When the reaction SiH2Cl2* → SiH2Cl* + Cl* on Co/Si-terminated CoSi(100) precovered with 13.7 Si per nm² (1.17 nm² cell) is calculated with rev-vdW-DF2 (remark: not checked against measurements), the energy change of the surface reaction, each species adsorbed on its own is -1.03 eV. We ran HSE06 ΔSCF on r²SCAN+rVV10 geometries on an N atom (in C6H18N3Zr; bonded to 2 C and Zr, and to Ti of the surface; one of 2 alike) of the adsorbed product of the step O-H* + Zr(NMe2)4 → O-Zr(NMe2)3* + HNMe2 on hydroxylated anatase TiO2(001), with 4.7 terminal OH per nm² (coverage 0.78 per nm²) (remark: not checked against measurements; the real surface's full reconstruction is left out; the product may have lower forms) and found that its N 1s core-level shift relative to N bonded to 2 C and Zr in gas-phase Zr(NMe2)4 is 0.72 eV. When vacancy-trapped iodine in Mo (space group Im-3m) (I coordinated by 14 Mo, vacancy formation energy included, I referenced to gas-phase I2) is calculated with PBEsol on rescaled r²SCAN geometries (remark: not checked against measurements), the solution energy E_sol excluding zero-point energy is 2.75 eV and the heat of solution with the ZPE correction calculated in r2SCAN is 2.77 eV. We ran transition-state theory on HSE06-D3(BJ)//r²SCAN+rVV10 on the reaction C2H2(g) → C2H2* (addition to dangling bonds; one C atom bonds to the bare site) at a bare Si atom on otherwise H-passivated 3C-SiC(001)-2×1 (Si-H at a neighbouring site, 1.52 nm² periodic surface cell) (remark: r2SCAN+rVV10 missed its lab check on barriers) and found that its log10 of the rate in s⁻¹ per unoccupied site for gas-phase reactant at 1 Torr crossing the barrier at 1100 °C is 4.3, its log10 of the rate in s⁻¹ per unoccupied site for gas-phase reactant at 1 Torr crossing the barrier at 1350 °C is 4.3 and its log10 of the rate in s⁻¹ per unoccupied site for gas-phase reactant at 1 Torr crossing the barrier at 1600 °C is 4.3. We ran DFT (r2SCAN) on an O atom (bonded to 1 In, 1 Ga and 1 Zn at 1.84 to 2.08 Å) in amorphous In-Ga-Zn oxide (In:Ga:Zn = 1:2:1) (defect-free, quenched sample 7) (remark: such values missed their lab check; a learned potential made the glass) and found that its oxygen-17 quadrupolar coupling C_Q is 3.85 MHz and its asymmetry ηQ of the quadrupole coupling tensor is 0.44. We ran rev-vdW-DF2//r²SCAN+rVV10 on the reaction HBr(g) → HBr(surface, split or whole) on initially bare hexagonal La2O3(0001), after adsorbing 3.3 HBr per nm² (1.20 nm² cell) (remark: not checked against measurements; a rebuilt layer, which a real surface needn't reach) and found that its avg. reaction energy, zero to current coverage is -2.16 eV and its avg. reaction energy, initial coverage 1.7 nm⁻², final coverage as stated is -2.42 eV. When bromine at the oxygen position in rhombohedral BaTiO3 (space group R3m) is calculated with hybrid DFT (HSE06) (remark: the host's gap is unsure; this method missed its lab check), the transition level ε(+1/0) measured from the VBM is 3.96 eV and the donor ionization energy (+1/0) is 0.20 eV. When the etch step *InBr + HBr(g) → *InBr-Br + H (on 1 O), where Br is shared with In (HBr splitting its H-Br bond; once the site has reacted with 1 HBr) on bare C-type (bixbyite) In2O3(111) (1.78 nm² supercell) is calculated with r²SCAN+rVV10, the E_HOMO (slab, before reaction, vs. vacuum) is -6.49 eV and the LUMO level of the slab before the etch step (E_vac = 0) is -5.08 eV.